Computed values

A neutral Se vacancy (site 1 of 5) in Zn8SSe7 (P1) (32-atom cell) was studied in HSE06 hybrid DFT, where its computed largest E_g near the Fermi energy equals 2.668 eV and its computed energy of the lowest unoccupied state relative to the highest occupied state equals 2.668 eV.
A (100)-cut slab of YHfSb (thickness ≈ 8 Å, indices referred to the ordered cell) was studied in DFT-LDA, where its electronic DOS in a window of about ±0.2 eV centered on the Fermi energy equals 1.230 states/eV per atom.
Within mBEEF, the monoclinic Y₄CoPd(110) surface (C2/c) (12.7 Å thick) is found to have a computed electronic band gap of 0.00 eV.
Ga_Sn in trigonal HfSnS₂Se₂ (P3̄m1) (substituted fraction x = 1/4) was studied in r2SCAN+D3(BJ), where its computed largest E_g near the Fermi energy equals 0.567 eV and its computed energy of the lowest unoccupied state relative to the highest occupied state equals 0.000 eV.
Within rVV10, Sb_S (next to 3 Mo) in trigonal WMoSTe₃ (P3m1) (substituted fraction x = 1/6) is found to have a ΔE_sub of 1.71 eV.
Within DFT-LDA, Cu_Pd in rhombohedral Sc₄RhPd₂Ga (R3̄m) (substituted fraction x = 1/8) (remark: doubtful: it includes the strain energy of another functional's geometry) is found to have a ΔE_sub of 1.20 eV.
the orthorhombic IrCo₅Al₆(010) surface (Cmmm) (18.2 Å thick) was studied in vdW-DF-cx (remark: doubtful: it includes the strain energy of another functional's geometry), where its specific surface energy equals 2.58 J/m^2.
A 2D sheet of monoclinic WMo₄S₅Se₅ (Cm) (2-layer stack) was studied in optB88-vdW (remark: doubtful), where its ionisation energy equals 5.49 eV.
MAX-phase Ti₂GaC was studied in r2SCAN+rVV10+SOC, where its electronic DOS in a window of about ±0.2 eV centered on the Fermi energy equals 0.330 states/eV per atom.
Within r2SCAN meta-GGA, Pb_Al (site 3 of 3) in rhombohedral Ga₄Al₃P₄As₃ (R3m) (substituted fraction x = 1/9) is found to have a length of lattice vector a of 3.945 Å, a length of lattice vector c of 68.01 Å, a mean dopant-site bond length (CN = 4) of 2.733 Å and a relative change in volume per atom of 2.047 %.
Within r2SCAN meta-GGA, v_Y⁰ in tetragonal Y₂Co₃AlGe₄ (P4̄m2) (30-atom simulation cell) is found to have an electronic DOS in a window of about ±0.4 eV centered on the Fermi energy of 0.599 states/eV per atom, a spin polarization near the Fermi level of -16.79 %, a total spin magnetic moment of the cell of 3.865 μB and a highest spin magnetic moment among all atomic sites of 1.336 μB.
Bi substituting for Pt (site 5 of 5) in Pt5Se9Te (P1) (1 in 10) was studied in rVV10, where its ΔE_sub equals 1.23 eV.
S_Se⁰ (site 1 of 9) in rhombohedral Ta₄MoSSe₉ (R3m) (pure-element reservoirs, 45-atom supercell) was studied in r2SCAN+D3(BJ), where its formation enthalpy equals -0.51 eV.
PdAu2Cu2Zn2 (C2/m) was studied in vdW-DF3-opt2 (remark: doubtful: it includes the strain energy of another functional's geometry), where its formation enthalpy equals -0.19 eV atom⁻¹.
Within HSE06 hybrid DFT, the rhombohedral Co₄Pd(101̄1) surface (R3̄m) (4.4 Å thick) is found to have a computed electronic band gap of 0.00 eV.
Within BEEF-vdW, Zn_Pb (site 2 of 2) in orthorhombic Pb₃O₄ (Pbam) (substituted fraction x = 1/12) (remark: doubtful: this method may have relaxed the cell to another structure than the given one) is found to have a ΔE_sub of 0.20 eV.
Ag_Cu (site 2 of 5) in orthorhombic SrZrCu₁₀ (Pmmm) (substituted fraction x = 1/20) was studied in MS-PBEl (remark: doubtful: it includes the strain energy of another functional's geometry), where its ΔE_sub equals -0.12 eV.
The (11-20) surface of MgSc2Pd4Sn (R-3m) (11.4 Å film) was studied in WC, where its electronic DOS in a window of about ±0.2 eV centered on the Fermi energy equals 0.518 states/eV per atom.
the tetragonal Al₈Si(101) surface (I4/mmm) (7.2 Å thick) was studied in r2SCAN+rVV10 (remark: doubtful), where its electronic DOS in a window of about ±0.2 eV centered on the Fermi energy equals 0.464 states/eV per atom.
HfV2O6 (C2/m) was studied in DFT (PBEsol) (remark: doubtful), where its computed largest E_g near the Fermi energy equals 2.027 eV.
A 2D sheet of monoclinic TiMoS₄ (Cm) (2-layer stack) was studied in DFT-LDA, where its CBM depth below vacuum equals 6.24 eV.
the tetragonal NbMoN(100) surface (P4/nmm) (7.7 Å thick) was studied in HISS, where its electronic DOS in a window of about ±0.2 eV centered on the Fermi energy equals 0.502 states/eV per atom.
Within DFT (PBEsol), Li_Cu in orthorhombic Ca₂CuO₃ (Immm) (substituted fraction x = 1/5) is found to have an electronic DOS in a window of about ±0.4 eV centered on the Fermi energy of 0.117 states/eV per atom.
Within PET-OMat-S+D3(BJ) (machine-learned potential), orthorhombic La₂TeS₂ (Fddd) is found to have a mixing enthalpy with respect to Fddd La₂Te₃ and Fddd La₂S₃ of -14.57 meV/atom.